Crystal & Space group & Case & Method & Electron work function [eV] \\
\hline
Ru₂CoPtAl₄ intermetallic & P4/mmm & (1 1 0) face, 8.4 Å film & r2SCAN meta-GGA & 4.87 \\
TiVO₄ (titanium vanadium oxide) & Pmn2₁ & (1 0 0) face, 5.6 Å film & GGA-PBEsol & 4.75 \\
WMoSi4 & - & (100) film, about 8 Å thick ({001} on the underlying tetragonal axes), with As for the outermost Si & r2SCAN meta-GGA & 4.89 \\
TiMoAl₄ intermetallic & P2/m & (1 0 0) face, 6.1 Å film & GGA-PBE & 4.18 \\